- 3C-SiC (F-43m), Al on C's site: hybrid DFT (HSE06) (remark: not checked against measurements) (+4/+3) level relative to the valence band maximum 0.33 eV, (+4/+3) level's depth below the conduction band minimum 1.89 eV, (+1/0) level relative to the valence band maximum 1.33 eV, (+1/0) level's depth below the conduction band minimum 0.90 eV, (0/-1) level relative to the valence band maximum 1.79 eV, (0/-1) level's depth below the conduction band minimum 0.44 eV [lab value: SiC (3C, F-43m): defect level above the valence band 200 meV (for Al, acceptor, approximate value, Hall effect); SiC (zincblende, F-43m): defect level above the valence band 275 meV, or 0.275 eV (for Al, acceptor, impurity activation energy)]
- cubic ScAl3 (#221), chlorine at the scandium position (Cl_Sc): DFT (PBEsol) (remark: not checked against measurements) E_f − E_f,min for Cl sites, Al-rich limit bounded by zero native defect formation energy 0.00 eV, E_f − E_f,min for Cl sites, Sc-rich limit bounded by zero native defect formation energy 2.29 eV, formation energy relative to the most stable Cl site, at the midpoint of the chemical potential range 0.61 eV
- clean C54-TiSi2(001), MoCl5 adsorbed on a full inhibitor layer of butanethiol (bound by BuSH → C4H9S* + H*; 5.1 per nm²), 10 Pa gas pressure, 1.57 nm² cell: transition-state theory on optB88-vdW//r2SCAN+rVV10 (remark: not checked against measurements; each molecule is taken to wait as the bound ion; the adsorbed precursor is ionized, so this holds only at about one per cell; the slab has a lower form; with estimated vibrations) log10 θeq of the intact molecule at 400 °C, neglecting reactions -2.2
- bare W(110), dicarbonyl(methylcyclopentadienyl)(nitrosyl)molybdenum adsorbed on a full inhibitor layer of acetic acid (bound by AcOH → C2H3O2* + ½ H2; 7.4 per nm²), 1.48 nm² cell: r2SCAN+rVV10 shortest H···H distance between the molecule and an inhibitor 2.23 Å, z(Mo, precursor) − z(top heavy atom, undisturbed layer) 3.8 Å, adsorbate net charge from Bader analysis -0.05 e
- (O2)_i in a-InZnO (In:Zn = 1:1), adjacent to a void, where the charge 0 state is a triplet O2 molecule with no metal bound to either O: HSE06 (relaxed in HSE06) (remark: a learned potential made the glass; not checked against measurements, and a related check on crystals missed; one site in one model) effective U parameter (correlation energy) 0.50 eV
- outward diffusion of H at the Mo(110) surface, the most weakly bound atom of an adsorbed layer of 14.3 H atoms/nm² (8 per cell), with the others left on the surface, from its most stable site 2.15 to 4.3 Å deep to that up to 2.15 Å deep: rev-vdW-DF2 (remark: not checked against measurements) overall electronic energy barrier (w/o ZPVE) 0.27 eV, ZPE correction to the activation energy -0.04 eV, pre-exponential factor at 300 °C 1.1e+13 s⁻¹
- reaction Ti(N(CH3)2)Cp(NH)* → TiCp(NH)* + N(CH3)2* on N/Ti-terminated TiN(100): r2SCAN+rVV10//rev-vdW-DF2 (remark: the same calculation in rev-vdW-DF2 missed its lab check) energy barrier for the surface reaction from the adsorbed initial state 1.87 eV
- I substituting for Se in free-standing monolayer 2H-MoSe2: r2SCAN+rVV10 (remark: such values missed their lab check) (+1/0) level relative to the valence band maximum 0.98 eV, (+1/0) level's depth below the conduction band minimum 0.59 eV, absolute (+1/0) transition level (vacuum level = 0) -4.60 eV, (0/-1) level relative to the valence band maximum 1.69 eV, (0/-1) level's depth below the conduction band minimum -0.12 eV, absolute (0/-1) transition level (vacuum level = 0) -3.89 eV
- C2H5* dissociation to CH3CH* + H* on the IrAl(110) surface exposing both Al and Ir: r2SCAN+rVV10//rev-vdW-DF2 (remark: the same calculation in rev-vdW-DF2 missed its lab check) energy barrier for the surface reaction from the adsorbed initial state 0.40 eV
- clean Ru(0001) surface, B atom (in BH2; bonded to 2 H, and to 3 Ru of the surface) of the adsorbed product of the step BH3 → BH2* + H*, adsorbed at a surface density of 0.99 × 10¹⁴ per cm²: r2SCAN on r2SCAN+rVV10 geometries (remark: the product may have lower forms) ground-state q_Bader(B) 0.76 e, net Bader charge of the core-ionized boron atom, core-hole charge included -0.49 e, number of electrons gained by the adsorbate on core-hole formation from Bader analysis, which overestimates the charge transfer 1.33
- Si nitride Si-N bond cleavage by H3PO4 + H3O⁺ (SiF3-N(SiH3)2 cluster, water as solvent), 1 M pre-complexed etchant, +3 explicit H2O, associative route: ωB97M-V/SMD//B3LYP-D4 (remark: this method missed its lab check) Gibbs energy ΔG of the post-reactive complex relative to the reactants at infinite separation (25 °C) -5.8 kJ mol⁻¹
- gas-phase reaction MoF6 + SiH3NHSiH3 → Mo(N(SiH3)2)F5 + HF, second reactant: a molecular model of an imide bridge; surface modeled: silicon nitride: transition-state theory with Eckart tunneling on CCSD(T)//ωB97X-D3(BJ) (remark: not checked against measurements; its basis overbinds saddles with such heavy atoms, so the barrier is probably too low) base-10 logarithm of the limiting high-pressure rate constant k∞ in cm³ molecule⁻¹ s⁻¹ at 100 °C -26.8, base-10 logarithm of the limiting high-pressure rate constant k∞ in cm³ molecule⁻¹ s⁻¹ at 200 °C -24.4, base-10 logarithm of the limiting high-pressure rate constant k∞ in cm³ molecule⁻¹ s⁻¹ at 300 °C -22.8, base-10 logarithm of the limiting high-pressure rate constant k∞ in cm³ molecule⁻¹ s⁻¹ at 400 °C -21.7
- Tc–Rh pair (neutral atoms, isolated), lowest potential curve found, separated-atom asymptote set to zero: scalar-relativistic PBE0 (remark: not checked against measurements) E_int at R = 1.3 Å 38.12 eV, E_int at R = 1.4 Å 21.17 eV, E_int at R = 1.5 Å 11.01 eV, E_int at R = 1.6 Å 5.094 eV, E_int at R = 1.8 Å 0.018 eV, E_int at R = 2 Å -2.069 eV
- rutile GeO2 (#136), nitrogen at the oxygen position paired with interstitial hydrogen (N_O–H_i), lowest-energy configuration for each charge state: DD-r2SCAN (remark: the supercell may bias an open shell's anisotropy; not checked against measurements) rate of change of the formation energy with equibiaxial tensile strain in (001), charge +1, Fermi level at the top of the valence band -107 meV/%, rate of change of the formation energy with uniaxial-stress tensile strain along [100], q = +1, Fermi energy at the valence band edge, lowest value over orientations -70 meV/%, formation energy change per unit tensile strain under [100] uniaxial stress, highest value over orientations, q = +1, EF at the valence band maximum 13 meV/%
- clean monoclinic ZrO2(-111) surface, Cl atom (bonded to Mo, and to Zr of the surface; one of 2 alike) of intact adsorbed MoO2Cl2, adsorbed at a surface density of 0.75 × 10¹⁴ per cm²: r2SCAN on r2SCAN+rVV10 geometries (remark: at best metastable, as a reacted form is lower) ground-state q_Bader(Cl) -0.61 e, net Bader charge of the core-ionized chlorine atom, core-hole charge included 0.05 e, number of electrons gained by the adsorbate on core-hole formation from Bader analysis, which overestimates the charge transfer 0.24
- gaseous Ti(OMe)3, name: trimethoxotitanium: ωB97X-D3(BJ) zero-point vibrational energy 3.392 eV
- reduced-density amorphous InGaZnO4 (ρ = 5.24 g cm⁻³), O atom (neighbours Ga at 1.81 Å (which has 3 O), Ga at 1.86 Å (4 O), Zn at 2.13 Å (4 O); 3.41 Å from the defect) at an O vacancy (charge +1; the missing O was bonded to 2 Ga and 1 Zn; nearest metals Ga at 1.8 Å, Ga at 1.8 Å, Zn at 2.1 Å, Zn at 2.9 Å and Zn at 3.6 Å): DFT (r2SCAN) (remark: a learned potential made the glass; the structure isn't a minimum in HSE06; this form is never the stable one in HSE06) s-like net spin within the atom's PAW radius 0.004 electrons, p spin population ρp inside the atom's PAW sphere 0.056 electrons
- bixbyite In2O3, aluminum at the indium position (Al_In), neutral defect on the S6 indium site: HSE06 (partly with r2SCAN force constants) + T-matrix and Boltzmann transport (remark: the same calculation in r2SCAN missed its lab check) defect density threshold for 10% suppression of κph at T = 300 K 2.2e+20 cm⁻³
- short-circuited Ti(0001)/HfO2(001)/Ti(0001) capacitor with a polar Pca2_1 film, 8 cation planes thick, hcp Ti strained to fit the film, abrupt single-domain model, polarization counted from cubic fluorite, at the interface that the polarization points toward: r2SCAN+rVV10 (remark: not checked against measurements; the film reconstructed here) surface density of contacts between the film's O and the electrode's Ti 22.9 per nm², min. contact length (film O to electrode Ti) 2.04 Å, mean contact distance between the film's oxygen and the electrode's titanium atoms 2.12 Å, surface density of contacts between the film's Hf and the electrode's Ti 26.7 per nm², min. contact length (film Hf to electrode Ti) 2.85 Å, mean contact distance between the film's hafnium and the electrode's titanium atoms 3.22 Å
- decomposition of H2O* into OH* and H* over the Mo/Si-terminated (110) facet of MoSi2 in its tetragonal phase: harmonic transition-state theory on r2SCAN+rVV10//rev-vdW-DF2 (remark: the same calculation in rev-vdW-DF2 missed its lab check on barriers) 200 °C forward rate constant, log10(k/s⁻¹) 2.3, 300 °C forward rate constant, log10(k/s⁻¹) 4.0, 400 °C forward rate constant, log10(k/s⁻¹) 5.2, log10(k_rev/s⁻¹) at 300 °C, per site at unit coverages 0.8, base-10 logarithm of the reactive sticking coefficient at 300 °C -4.5
- amorphous SiO2 with 4.1 OH per nm², reaction O-H* + Ru(C6H6)(chd) → O-Ru(C6H6)(chd·H)* (Ru(C6H6)(chd) = (benzene)(1,3-cyclohexadiene)ruthenium) at a full inhibitor layer of bis(dimethylamino)dimethylsilane (bound by SiMe2(NMe2)2 + H* → SiC4H12N* + C2H7N; 2.1 per nm²), 1.45 nm² cell, gas at 10 Pa: transition-state theory on HSE06-D3(BJ)//r2SCAN+rVV10 (remark: not checked against measurements; one patch of a glass that a learned potential made; the product can fall back, so it assumes a further step that takes 1 s; the slab has a lower form; with estimated vibrations) log10 of net reaction events per site per second at 150 °C, disregarding competing reactions -26.0, log10 of net reaction events per site per second at 250 °C, disregarding competing reactions -24.0, log10 of net reaction events per site per second at 350 °C, disregarding competing reactions -22.6
- gas-phase dissociation BH(OEt) → BH + OEt: ωB97M-V//ωB97X-D3(BJ) (remark: not checked against measurements; a structure keeps a stray imaginary mode) bond dissociation energy at 0 K 4.98 eV
- conversion of Ru(CH3C(CH2)CH3)Cl3* to RuCl3* plus CH3C(CH2)CH3* on the RuAl(100) slab terminated by aluminum: rev-vdW-DF2 (remark: this method puts whole depositions too far uphill; a bond is so stretched that an adsorbate may be little more than its pieces) ΔEr (each adsorbed species calculated separately) 0.76 eV
- gaseous MoCp⁺, triplet, cation of: (cyclopentadienyl)molybdenum: B2GP-PLYP-D3(BJ)//ωB97X-D3(BJ) ΔEel(triplet → quintet) 0.29 eV
- diamond-cubic Ge (#227), interstitial hydrogen (H_i), μ_tot(q = 0) = 1 μB, μ_tot(q = -1) = 0 μB, q = 0 in a metastable atomic configuration: DD-r2SCAN (remark: one charge is never the lowest (negative U); such values missed their lab check) vertical photoluminescence energy for electron capture at charge 0 0.52 eV, vertical photoionisation energy for hole release from charge state 0 0.19 eV
- gallium zinc oxide (amorphous, 5 Ga per 1 Zn), H atom (neighbours Zn at 1.64 Å (which has 3 O); nearest O at 2.26 and 2.38 Å; H at 2.12 Å) with the most spin in its sphere at an O vacancy holding two H (charge +1; as two H on metals; the missing O was bonded to 2 Ga and 2 Zn; nearest metals Ga at 2.0 Å, Zn at 2.0 Å, Zn at 2.3 Å, Ga at 2.4 Å and Ga at 3.3 Å): DFT (r2SCAN) (remark: a learned potential made the glass; this form is never the stable one in HSE06) s-like net spin within the atom's PAW radius 0.208 electrons
- CH2OH(a) → HCHO(a) + H(a) on the Rh(211) facet: optB88-vdW//rev-vdW-DF2 (remark: the same calculation in rev-vdW-DF2 missed its lab check) energy barrier for the surface reaction from the adsorbed initial state 0.61 eV
- dissociative attachment of a free electron to CClBr2 (gas phase, products CClBr⁻ and Br): r2SCAN-D4//ωB97X-D3(BJ) (remark: not checked against measurements) thermodynamic energy threshold E_thr at 0 K 0.52 eV
- the gas-phase reaction CdEt2 → CdEt + Et: a collision-limit estimate on PBE0-D3(BJ) (remark: not checked against measurements) log10 of an upper bound on the high-pressure rate constant in s⁻¹ at 200 °C -4.3, log10 of an upper bound on the high-pressure rate constant in s⁻¹ at 300 °C -0.1, log10 of an upper bound on the high-pressure rate constant in s⁻¹ at 400 °C 2.8
- bare NiAl (110) substrate, surface Al atom (bonded to 6 Ni and 3 Al, and to F of the adsorbate; 0.1 Å above the adsorbate-free surface's top heavy atom) beside reacted ClF3 (split into Cl (on Al and Ni) and 3 × F (on Al)), adsorbed at a surface density of 1.08 × 10¹⁴ per cm²: RPBE ΔSCF on r2SCAN+rVV10 geometries (remark: its lab check passed, but had no case like this; its calibration, in a metal, may not carry over; other products may be lower) Al 2p3/2 XPS peak position on a Fermi-referenced binding-energy scale calibrated with one measured line 72.94 eV
- HfZrO4 (Pc), vacancy of O next to interstitial H, polar orthorhombic phase, Hf and Zr in alternate (001) planes, charge -1, on the O site with 2 Hf at 2.13 to 2.25 Å and 2 Zr at 2.13 to 2.26 Å: DFT (r2SCAN) (remark: such values missed their lab check) O 1s EB(defective) − EB(pristine) in the initial-state picture for an atom 4.2 Å from the defect centre -0.32 eV
- non-crystalline In–Ga–Zn oxide with [In]:[Ga]:[Zn] = 4:1:1, O atom (bonded to 1 In and 2 Zn at 1.82 to 2.06 Å), pristine, quenched model 2: r2SCAN with semicore states (remark: such values missed their lab check; a learned potential made the glass) nuclear quadrupole coupling constant C_Q of ¹⁷O 3.75 MHz